Relaxed structures from a DFT study of B on C's site next to Mg on Si's site in SiC (P63mc); 4H polytype, on the C site with 4 Si at 1.89 Å and the Si site with 4 C at 1.89 to 1.90 Å

They can include metastable forms, forms that only their symmetry keeps from distorting, and reference structures, such as a clean host or a free molecule. Many lattices were held, and may come from another functional. Learned potentials proposed many of the starting structures, and made any amorphous part.

A supercell with the defect (1 B, 79 C, 1 Mg and 79 Si atoms, charge -1), relaxed in r2SCAN:
160
Lattice="-6.1558 10.6622 0 7.6948 -2.6655 -10.0772 -12.3116 -5.3311 0" pbc="T T T"
Si 0.007 -5.326 -10.074
Si -4.616 -2.681 -10.069
Si -1.532 -2.669 -10.073
Si -6.155 -0.003 -10.072
Si -3.079 -0.008 -10.072
Si -0.001 0.003 -10.074
Si -7.694 2.671 -10.07
Si -4.614 2.666 -10.073
Si -1.538 2.665 -10.076
Si 1.54 2.674 -10.073
Si -3.074 5.332 -10.076
C -6.314 -5.281 -8.265
C -2.914 -5.276 -8.261
B -10.772 2.312 -8.318
C -7.707 -2.653 -8.191
C -4.617 -2.687 -8.187
C 1.525 -2.66 -8.191
C 4.567 -2.66 -8.187
C -1.527 -2.649 -8.186
C -9.228 -0.012 -8.19
C -6.149 -0.005 -8.184
C -3.082 -0.008 -8.185
C -0.012 0.009 -8.187
C 3.035 0.005 -8.19
C -7.639 2.67 -8.18
C -4.596 2.664 -8.186
C -1.54 2.659 -8.188
C 1.535 2.676 -8.185
C -6.111 5.333 -8.186
C -3.069 5.332 -8.187
C -0.013 5.309 -8.188
Si -6.171 -3.586 -7.573
Si -3.057 -3.583 -7.576
Si -0.001 -3.554 -7.561
Si -7.685 -0.896 -7.552
Si -4.617 -0.911 -7.559
Si -1.54 -0.887 -7.559
Si 1.52 -0.883 -7.562
Si 4.59 -0.87 -7.571
Si -6.127 1.775 -7.554
Si -3.074 1.767 -7.558
Si 0 1.781 -7.56
Si 3.071 1.778 -7.562
Si -4.6 4.442 -7.558
Si -1.549 4.431 -7.554
Si -7.666 4.463 -7.567
Si -3.102 7.113 -7.559
Mg -4.611 -6.18 -7.538
Si -9.131 1.773 -7.493
Si 1.537 4.451 -7.549
Si -0.102 7.09 -7.498
C -7.699 -6.223 -5.665
C -9.235 -3.554 -5.666
C -6.156 -3.574 -5.669
C -3.079 -3.572 -5.669
C -10.773 -0.88 -5.658
C -7.692 -0.897 -5.66
C -4.619 -0.901 -5.665
C -1.542 -0.892 -5.665
C 1.534 -0.887 -5.666
C -6.148 1.771 -5.659
C -3.077 1.771 -5.665
C 0 1.78 -5.667
C -7.687 4.44 -5.66
C -4.613 4.44 -5.662
C -1.543 4.441 -5.663
C -6.157 7.107 -5.664
C -3.086 7.109 -5.664
C -12.336 1.767 -5.618
C -9.208 1.769 -5.616
C -10.772 4.412 -5.483
Si -4.617 -2.685 -5.051
Si -6.141 -5.357 -5.022
Si -10.77 -2.661 -5.044
Si -7.685 -2.681 -5.045
Si -1.548 -2.677 -5.05
Si -12.318 -0.004 -5.022
Si -9.225 -0.004 -5.025
Si -6.152 -0.006 -5.039
Si -3.083 -0.009 -5.047
Si -0.003 0.001 -5.046
Si 3.082 -0.003 -5.046
Si -10.772 2.665 -5.005
Si -7.68 2.671 -5.022
Si -4.614 2.663 -5.041
Si -1.54 2.666 -5.044
Si -9.246 5.307 -5.022
Si -6.157 5.329 -5.04
Si -3.08 5.335 -5.04
Si -4.621 7.998 -5.045
Si -1.551 8.003 -5.024
C -9.23 -5.331 -3.158
C -10.769 -2.658 -3.162
C -7.689 -2.672 -3.157
C -4.616 -2.672 -3.155
C -6.156 -0.003 -3.15
C -3.086 -0.004 -3.163
C -0.002 0.006 -3.159
C -4.62 2.665 -3.156
C -1.543 2.672 -3.164
C -3.078 5.338 -3.156
C -7.698 7.994 -3.159
C -4.614 8 -3.157
C -12.313 -0.008 -3.138
C -9.23 -0.003 -3.144
C -10.773 2.637 -3.111
C -13.856 2.668 -3.136
C -7.688 2.669 -3.137
C -12.324 5.333 -3.123
C -9.218 5.334 -3.123
C -6.152 5.334 -3.148
Si -10.76 -4.433 -2.542
Si -7.694 -4.443 -2.509
Si -12.311 -1.783 -2.513
Si -9.22 -1.776 -2.527
Si -6.152 -1.782 -2.523
Si -3.08 -1.78 -2.526
Si -13.85 0.888 -2.513
Si -10.771 0.875 -2.497
Si -7.693 0.889 -2.516
Si -4.619 0.889 -2.522
Si -1.553 0.897 -2.544
Si -15.39 3.559 -2.515
Si -12.308 3.551 -2.507
Si -9.236 3.551 -2.509
Si -6.154 3.558 -2.514
Si -3.085 3.561 -2.531
Si -10.771 6.213 -2.515
Si -7.691 6.22 -2.51
Si -4.615 6.224 -2.521
Si -6.158 8.882 -2.547
C -10.748 -4.425 -0.665
C -9.209 -1.766 -0.653
C -1.564 0.907 -0.668
C -3.098 3.569 -0.657
C -6.156 8.869 -0.656
C -12.31 -1.786 -0.625
C -6.147 -1.776 -0.627
C -13.849 0.887 -0.62
C -10.771 0.877 -0.608
C -7.691 0.894 -0.623
C -4.619 0.893 -0.627
C -15.388 3.559 -0.619
C -12.311 3.552 -0.612
C -9.235 3.552 -0.614
C -6.16 3.563 -0.622
C -13.849 6.223 -0.614
C -10.769 6.221 -0.618
C -7.691 6.225 -0.615
C -4.617 6.229 -0.626
C -9.232 8.888 -0.627
Si -0.001 0.037 -0.118
Si -10.743 -2.654 0
Si -6.156 0.002 -0.001
Si -3.079 0.005 0
Si -16.926 2.674 -0.004
Si -4.622 2.674 -0.001
Si -1.566 2.678 -0.005
Si -3.082 5.332 -0.003
Si -7.697 8.002 -0.001
